DFT results

Task: estimate the r²SCAN ΔSCF on r²SCAN+rVV10 geometries result for a C atom (bonded to 3 H and F) of intact adsorbed CH3F on pristine (001) facet of C54-type TiSi2 (areal coverage of 0.64 per square nanometer) (remark: its lab check passed, but had no case like this; the thin slab distorts; the surface is metastable, as it has a lower form).
Answer: C 1s core-level binding energy relative to E_F (calibrated against one experimental peak) 287.60 eV

Task: estimate the HSE06 ΔSCF on r²SCAN+rVV10 geometries result for a C atom (bonded to 2 H, O and C; one of 3 alike) of intact adsorbed (3-aminopropyl)triethoxysilane on amorphous Al2O3 surface with OH at an areal density of 7.2 nm⁻² (areal coverage of 0.45 per square nanometer) (remark: its lab check passed, but had no case like this; one small patch, and a learned potential made the glass; the surface is metastable, as it has a lower form).
Answer: C 1s core ionization energy (relative to the vacuum level of the surface with no adsorbate, calibrated using one experimental peak) 291.84 eV

Task: estimate the r²SCAN ΔSCF on r²SCAN+rVV10 geometries result for a C atom (bonded to O and W; one of 6 alike) of intact adsorbed W(CO)6 on fluorinated monoclinic HfO2(-111) surface (18.3 F/nm²) (areal coverage of 0.76 per square nanometer) (remark: its lab check passed, but had no case like this; the surface is metastable, as it has a lower form; a bond of the surface opens).
Answer: C 1s core ionization energy (relative to the vacuum level of the surface with no adsorbate, calibrated using one experimental peak) 293.28 eV

Q: What does r²SCAN ΔSCF on r²SCAN+rVV10 geometries give for a C atom (in C2H5S; bonded to 3 H and C) of reacted EtSH (split into C2H5S (on Si) and H (on Si)) on clean silicon (111) surface with its 2×2 adatom–rest-atom reconstruction (areal coverage of 0.65 per square nanometer) (remark: its lab check passed, but had no case like this; the real surface's full reconstruction is left out; other products may be lower)?
A: The C 1s core ionization energy (relative to the vacuum level of the surface with no adsorbate, calibrated using one experimental peak) is 289.46 eV.

Task: estimate the HSE06 ΔSCF on r²SCAN+rVV10 geometries result for a C atom (in a molecule with no bond to the surface; bonded to 2 H, N and C; one of 8 alike) of intact adsorbed Hf(NEt2)4 on β-Si3N4(0001) (6.0 NH2/nm², 6.0 NH/nm²) (areal coverage of 0.67 per square nanometer) (remark: its lab check passed, but had no case like this).
Answer: C 1s core ionization energy (relative to the vacuum level of the surface with no adsorbate, calibrated using one experimental peak) 289.74 eV

Q: What does HSE06 ΔSCF on r²SCAN+rVV10 geometries give for a C atom (in C4H8O; bonded to 3 H and C) of reacted butanal (turned into C4H9O2 (with OH from the slab, on Ti)) on hydroxylated anatase TiO2(001), with 4.7 terminal OH per nm² (coverage 0.78 per nm²) (remark: the real surface's full reconstruction is left out; other products may be lower)?
A: The C 1s core ionization energy (relative to the vacuum level of the surface with no adsorbate, calibrated using one experimental peak) is 290.01 eV.

Task: estimate the RPBE ΔSCF on r²SCAN+rVV10 geometries result for a C atom (bonded to H, N and 2 C; one of 2 alike) of intact adsorbed SiH3(NiPr2) on distorted cubic TaN(100) without adsorbates (areal coverage of 0.65 per square nanometer) (remark: its lab check passed, but had no case like this; the thin slab distorts; the surface is metastable, as it has a lower form; the slab is probably too thin, so it may be 0.4 eV off; at best metastable, as a reacted form is lower; the hole is probably overscreened in this small cell).
Answer: C 1s core-level binding energy relative to E_F (calibrated against one experimental peak) 286.58 eV

Task: estimate the r²SCAN ΔSCF on r²SCAN+rVV10 geometries result for a C atom (in a molecule with no bond to the surface; bonded to 3 H and N; one of 8 alike) of intact adsorbed Zr(NMe2)4 on trimethylsilylated α-cristobalite SiO2(101) (2.4 OSiMe3/nm², 2.4 OH/nm²) (areal coverage of 0.61 per square nanometer) (remark: its lab check passed, but had no case like this; one of several forms of this termination).
Answer: C 1s core ionization energy (relative to the vacuum level of the surface with no adsorbate, calibrated using one experimental peak) 290.10 eV

Task: estimate the PBEsol ΔSCF on r²SCAN+rVV10 geometries result for a C atom (in C2H8NSi; bonded to 3 H and N; one of 2 alike) of reacted SiH3(NMe2) (split into C2H8NSi (on Al and N) and H (on Al)) on pristine AlN(10-10) (areal coverage of 1.08 per square nanometer) (remark: its lab check passed, but had no case like this; other products may be lower).
Answer: C 1s core ionization energy (relative to the vacuum level of the surface with no adsorbate, calibrated using one experimental peak) 291.18 eV

Task: estimate the PBEsol ΔSCF on r²SCAN+rVV10 geometries result for a C atom (bonded to O, and to Ga of the surface) of intact adsorbed CO on bare In0.5Ga0.5As(110) (coverage 0.69 per nm²) (remark: its lab check passed, but had no case like this; the alloy is an ordered stand-in; less sure, as electrons probably drifted into a level that the hole pulls down).
Answer: C 1s core ionization energy (relative to the vacuum level of the surface with no adsorbate, calibrated using one experimental peak) 291.92 eV

Task: estimate the PBEsol ΔSCF on r²SCAN+rVV10 geometries result for a C atom (bonded to 2 O and C, and to O of the surface) of intact adsorbed acetic acid on clean bixbyite In2O3(111) surface (areal coverage of 0.56 per square nanometer) (remark: at best metastable, as a reacted form is lower).
Answer: C 1s core ionization energy (relative to the vacuum level of the surface with no adsorbate, calibrated using one experimental peak) 293.24 eV

Task: estimate the r²SCAN ΔSCF on r²SCAN+rVV10 geometries result for a C atom (in CH4GaO; bonded to 3 H and Ga) of the adsorbed product of the step O-GaMe2* + H2O → O-GaMe(OH)* + CH4 (earlier: GaMe3 binds at O-H and loses Me as CH4) on hydroxyl-covered β-Ga2O3(010) slab with 5.8 terminal and 5.8 bridging OH per nm² of surface (areal coverage of 0.73 per square nanometer) (remark: its lab check passed, but had no case like this; the product may have lower forms).
Answer: C 1s core ionization energy (relative to the vacuum level of the surface with no adsorbate, calibrated using one experimental peak) 289.44 eV

Task: estimate the r²SCAN ΔSCF on r²SCAN+rVV10 geometries result for a C atom (bonded to 3 H and N; one of 4 alike) of intact adsorbed SiMe2(NMe2)2 on clean Cu(100) (areal coverage of 0.99 per square nanometer) (remark: its lab check passed, but had no case like this; the hole is probably overscreened in this small cell).
Answer: C 1s core-level binding energy relative to E_F (calibrated against one experimental peak) 286.05 eV

Task: estimate the r²SCAN ΔSCF on r²SCAN+rVV10 geometries result for a C atom (in C5H14NSi; bonded to 3 H and Si; one of 3 alike) of reacted SiMe3(NMe2) (split into C5H14NSi (on Ti) and H (on Ti)) on clean Ti(0001) (areal coverage of 0.84 per square nanometer) (remark: its lab check passed, but had no case like this; other products may be lower; the hole is probably overscreened in this small cell; a charge-transfer final state, so the main line may lie higher).
Answer: C 1s core-level binding energy relative to E_F (calibrated against one experimental peak) 285.29 eV